Calculated properties

According to DD-PBE0 on HSE06 geometries, Ni on Si's site in diamond cubic Si (Fd-3m) (charge -1, spin 1/2, about Cs symmetry, nucleus: Si with 4 Si at 2.36 to 2.39 Å, 3.86 Å from the atom with the most spin, mean of 2 alike) (remark: not the lowest state that a search found; the ground state is unsure) has a net unpaired spin inside the atomic Voronoi polyhedron of 0.002 electrons.